Simulation summary

Interstitial H next to a F-for-O substitution in hafnon (HfSiO4) (charge -1, spin 1/2, about C1 symmetry, nucleus: Hf with 7 O at 2.16 to 2.34 Å and 1 F at 2.26 Å, with the most spin) was studied in HSE06 (remark: hardly checked against measurements for such a metal; this charge is never the stable one; the orbital term is left out, and may be large; the isotropic part lacks core polarization), where its isotropic hyperfine coupling constant of ¹⁷⁷Hf equals -32.1 MHz and its ¹⁷⁷Hf anisotropic hyperfine parameter b (A∥ = a + 2b) equals -14.8 MHz.

Interstitial H next to a Nb-for-Hf substitution in monoclinic HfO2 (charge -1, spin 1/2, about C1 symmetry, nucleus: Hf with 7 O at 2.01 to 2.27 Å, 3.9 Å from the atom with the most spin) was studied in HSE06 (remark: hardly checked against measurements for such a metal; the isotropic part lacks core polarization), where its isotropic hyperfine coupling constant of ¹⁷⁷Hf equals 5.77 MHz and its ¹⁷⁷Hf anisotropic hyperfine parameter b (A∥ = a + 2b) equals 0.37 MHz.

Within HSE06, a La-for-Zr substitution next to a La-for-Hf substitution in ordered Hf0.5Zr0.5O2 (space group Pc) (polar orthorhombic phase, Hf and Zr in alternate (001) planes, charge -1, spin 1/2, about C1 symmetry, nucleus: Hf with 7 O at 1.99 to 2.23 Å, 2.21 Å from the atom with the most spin) (remark: this charge is never the stable one; the defect's images may have set the spin's place; the isotropic part lacks core polarization) is found to have an isotropic hyperfine coupling constant of ¹⁷⁷Hf of -23.8 MHz and a ¹⁷⁷Hf anisotropic hyperfine parameter b (A∥ = a + 2b) of -0.80 MHz.

Within r²SCAN on HSE06 geometries, Hf on Al's site next to N on O's site in alpha-Al2O3 (space group R-3c) (charge -1, spin 1/2, about C1 symmetry, nucleus: Hf with 1 N at 2.05 Å and 5 O at 2.06 to 2.21 Å, part of the defect and with the most spin) (remark: hardly checked against measurements for such a metal; the orbital term is left out, and may be large; the isotropic part lacks core polarization) is found to have an isotropic hyperfine coupling constant of ¹⁷⁷Hf of -46.5 MHz and a ¹⁷⁷Hf anisotropic hyperfine parameter b (A∥ = a + 2b) of -16.4 MHz.

A S-for-N substitution next to a Hf-for-Al substitution in wurtzite AlN (charge +1, spin 1/2, about Cs symmetry, nucleus: Hf with 4 N at 2.03 to 2.40 Å and 1 S at 2.41 Å, part of the defect and with the most spin) was studied in r²SCAN on HSE06 geometries (remark: hardly checked against measurements for such a metal; the orbital term is left out, and may be large; the isotropic part lacks core polarization), where its isotropic hyperfine coupling constant of ¹⁷⁷Hf equals -38.1 MHz and its ¹⁷⁷Hf anisotropic hyperfine parameter b (A∥ = a + 2b) equals -9.87 MHz.

A Mg-for-In substitution next to a Hf-for-In substitution in c-In2O3 (charge +1, spin 1/2, on the In site with 6 O at a mean 2.18 Å and the In site with 6 O at a mean 2.19 Å, about C1 symmetry, nucleus: Hf with 6 O at 2.04 to 2.18 Å, part of the defect, 4.98 Å from the atom with the most spin) was studied in r²SCAN on HSE06 geometries (remark: the isotropic part lacks core polarization), where its isotropic hyperfine coupling constant of ¹⁷⁷Hf equals -0.10 MHz and its ¹⁷⁷Hf anisotropic hyperfine parameter b (A∥ = a + 2b) equals 0.07 MHz.